Task: estimate the r²SCAN result for Gd6MgS14Si2 [P3, No. 143].
Answer: effective density of states in the valence band at 300 K 6.2e+19 per cm³, splitting between the top valence band and the next same-spin band 0.01 eV and separation of the valence-band edges of the two spin channels 0.00 eV

Task: estimate the r²SCAN result for AgBa2Ni2 [Immm, No. 71] (remark: metallic, and in good metals electrons carry most of the heat).
Answer: Pugh's ratio B/G 2.15, longitudinal sound velocity 2.59 km s⁻¹, shear wave velocity 1.39 km s⁻¹, average sound velocity 1.55 km s⁻¹, Debye temperature 158 K and minimum lattice thermal conductivity 0.35 W/(m·K)

Q: What does r2SCAN+U give for Mg2O3V [Immm, No. 71]?
A: The bulk modulus B is 173 GPa.

Q: What does r²SCAN give for OPdTi3 [I4/mcm, No. 140] (remark: metallic, and in good metals electrons carry most of the heat)?
A: The Pugh's ratio B/G is 3.02, the longitudinal sound velocity is 6.24 km s⁻¹, the shear wave velocity is 2.99 km s⁻¹, the average sound velocity is 3.36 km s⁻¹, the Debye temperature is 419 K and the minimum lattice thermal conductivity is 1.2 W/(m·K).

Q: What does r²SCAN give for Cu6OF11 [P1]?
A: The Bader volume averaged over Cu sites is 8.9 Å^3, the Bader volume averaged over O sites is 12.6 Å^3 and the Bader volume averaged over F sites is 12.3 Å^3.

Task: estimate the r²SCAN result for CCo2InMn [P4/mmm, No. 123].
Answer: cell volume per atom 12.1 Å3/atom

Q: What does r²SCAN give for Hf2Ni9Y [R-3m, No. 166] (remark: metallic, and in good metals electrons carry most of the heat)?
A: The Pugh's ratio B/G is 2.39, the longitudinal sound velocity is 5.29 km s⁻¹, the shear wave velocity is 2.74 km s⁻¹, the average sound velocity is 3.07 km s⁻¹, the Debye temperature is 386 K and the minimum lattice thermal conductivity is 1.1 W/(m·K).

Task: estimate the r²SCAN result for TiNi12Ge3 [P4/mmm].
Answer: reflectance at 450 nm 59 %, reflectance at 550 nm 63 %, reflectance at 633 nm 69 % and reflectance at 650 nm 69 %

Q: What does r2SCAN+U give for AgNiF3 [Pnma]?
A: The splitting between the top valence band and the next same-spin band is 0.00 eV.

Task: estimate the r²SCAN result for LaRhZn [C2/m, No. 12].
Answer: 5d-projected electron count per La site in the occupied bands 2.3, centre of gravity of the occupied La 5d states with respect to the Fermi energy -2.31 eV, 4f-projected electron count per La site in the occupied bands 0.2, centre of gravity of the occupied La 4f states with respect to the Fermi energy -1.83 eV, 4d-projected electron count per Rh site in the occupied bands 8.5 and centre of gravity of the occupied Rh 4d states with respect to the Fermi energy -2.34 eV

Task: estimate the r²SCAN result for FNb3O7 [Pnma, No. 62].
Answer: hole mass along the b-axis 1.3 m₀, hole effective mass along [001] 9.8 m₀ and hole mass along the a-axis 24 m₀

Q: What does r²SCAN give for NaBH4 [Pnma]?
A: The 2p-projected electron count per B site in the occupied bands is 2.9, the centre of gravity of the occupied B 2p states with respect to the top of the valence band is -1.02 eV, the 1s-projected electron count per H site in the occupied bands is 1.0 and the centre of gravity of the occupied H 1s states with respect to the top of the valence band is -2.27 eV.

Task: estimate the r²SCAN result for CuLa2Pt [Amm2, No. 38].
Answer: lightness (L*) 74, color coordinate a* -1, CIELAB b* 9 and CIELAB chroma 9

Task: estimate the r2SCAN+U result for MgMnO6Te [P-31c, No. 163].
Answer: O quadrupolar coupling constant C_Q (absolute value) 6.70 MHz and position of the highest-frequency peak in the oxygen NQR spectrum 1.88 MHz

Task: estimate the r²SCAN result for NiRhZnIn [F-43m].
Answer: magnetization M 0.06 μ_B/atom

Task: estimate the r2SCAN+rVV10 result for Cl2DyGdS2 [Pmm2, No. 25].
Answer: conduction-band mass along the layers 6.0 m₀, m_e* (DOS) 10 m₀, conduction band effective density of states N_c at 300 K 8.2e+20 per cm³, E(next same-spin CB) − E(lowest CB) 0.01 eV, effective mass (holes) 0.54 m₀ and effective hole mass in the layer plane 0.36 m₀

Task: estimate the r²SCAN result for Au3C3Ta2V4 [C2/c, No. 15].
Answer: Bader volume averaged over Ta sites 12.7 Å^3, Bader volume averaged over V sites 9.1 Å^3, Bader volume averaged over Au sites 21.1 Å^3 and Bader volume averaged over C sites 10.9 Å^3

Q: What does r²SCAN give for Al8Rh [I4/mmm, No. 139]?
A: The lightness (L*) is 89, the color coordinate a* is 2, the CIELAB b* is 1 and the CIELAB chroma is 2.

Task: estimate the r²SCAN result for Co5Pt4 [I4/mmm, No. 139].
Answer: μ_0M_s 1.15 T and spin polarization at the Fermi level -69 %

Task: estimate the r²SCAN result for Ni6Rh2V [C2/m, No. 12].
Answer: cell volume per atom 11.6 Å3/atom

Q: What does r2SCAN+U give for CsNiRhF6 [P312]?
A: The m_e* (DOS) is 15 m₀, the conduction band effective density of states N_c at 300 K is 1.5e+21 per cm³, the E(next same-spin CB) − E(lowest CB) is 0.01 eV, the separation between the spin-up and spin-down conduction band minima is 0.02 eV, the density-of-states mass m_d* for holes is 34 m₀ and the effective density of states in the valence band at 300 K is 5.1e+21 per cm³.

Q: What does r²SCAN give for AlCu5Ge [P4/mmm, No. 123]?
A: The wavelength at the reflectance minimum is 400 nm and the reflectivity at the dip is 44 %.

Q: What does r²SCAN give for AuLa2Pd3Sn2 [P3m1, No. 156]?
A: The formation energy from the elements is -0.84 eV per atom.

Q: What does r²SCAN give for Zr2NbPt9 [P4/mmm]?
A: The first-neighbor distance r(Nb–Pt) is 2.80 Å, the nearest-neighbour Pt–Pt distance is 2.80 Å and the first-neighbor distance r(Zr–Pt) is 2.83 Å.

Task: estimate the r2SCAN+U shifted to the HSE06 gap result for Ra3VO5 [I4/mcm].
Answer: calculated onset energy in excess of the band gap E_g 0.98 eV, absorption threshold for vertical transitions at α = 10 μm⁻¹ 5.85 eV, optical absorption coefficient for vertical transitions at a wavelength of 589 nm 0.00 per μm and theoretical maximum power conversion efficiency of a 0.5 μm thick solar cell from direct absorption 1.2 %

Q: What does r2SCAN+rVV10 give for Ac2K3S6Sc [C2/m, No. 12]?
A: The electric field gradient V_zz at Sc is -0.26 ×10²¹ V/m², the Sc-site field-gradient asymmetry parameter is 0.40, the Sc quadrupolar coupling constant C_Q (absolute value) is 1.36 MHz, the position of the highest-frequency peak in the scandium NQR spectrum is 0.287 MHz, the electric field gradient V_zz at Ac is 17.9 ×10²¹ V/m² and the Ac-site field-gradient asymmetry parameter is 0.03.

Task: estimate the r2SCAN+rVV10 result for Ba2GeSe [Cmcm, No. 63] (remark: metallic, and in good metals electrons carry most of the heat).
Answer: Pugh's ratio B/G 1.78, longitudinal sound velocity 3.48 km s⁻¹, shear wave velocity 1.97 km s⁻¹, average sound velocity 2.20 km s⁻¹, Debye temperature 200 K and minimum lattice thermal conductivity 0.39 W/(m·K)

Q: What does r2SCAN + SOC give for C28H18N6 [P-1, No. 2]?
A: The spin-splitting energy ΔE (VB) is 0.00 meV, the valence-band spin-splitting strength α_v is 0.00 eV Å, the CB spin splitting is 0.00 meV and the spin-splitting strength α in the conduction band is 0.00 eV Å.

Q: What does r²SCAN give for Ga5InMg8 [I-4, No. 82]?
A: The unscreened Drude ħω_p is 4.80 eV, the minimum unscreened plasma energy over polarizations is 4.63 eV, the ħω of the lowest plasmon is 12.36 eV, the negative of the ratio of the real to the imaginary part of the permittivity at 633 nm is 1.5, the solar absorptance at zero transmittance is 17 % and the T_vis of a 10 nm film is 17 %.

Q: What does r2SCAN+U give for Na2Ni2O5 [P1, No. 1]?
A: The first-neighbor distance r(Ni–O) is 1.85 Å and the first-neighbor distance r(Na–O) is 2.13 Å.

Task: estimate the r²SCAN result for VZn8Zr3 [R3m, No. 160].
Answer: 4d-projected electron count per Zr site in the occupied bands 3.6, centre of gravity of the occupied Zr 4d states with respect to the Fermi energy -1.76 eV, 3d-projected electron count per V site in the occupied bands 4.0, centre of gravity of the occupied V 3d states with respect to the Fermi energy -1.54 eV, 3d-projected electron count per Zn site in the occupied bands 9.9 and centre of gravity of the occupied Zn 3d states with respect to the Fermi energy -7.52 eV

Task: estimate the r2SCAN+U result for MgNiF4 [Cmmm].
Answer: Pugh's ratio B/G 2.33, longitudinal sound velocity 6.71 km s⁻¹, shear wave velocity 3.51 km s⁻¹, average sound velocity 3.92 km s⁻¹, Debye temperature 525 K and minimum lattice thermal conductivity 1.5 W/(m·K)